Simulation summary

According to r2SCAN-L, CsH2As (space group Amm2) has a volume of 23.4 Å³/atom. According to MS-PBEl, CuLa (space group P63/mmc) (on the lattice of LaIr) has a density of states within about 0.2 eV of the Fermi level of 1.296 states/eV per atom.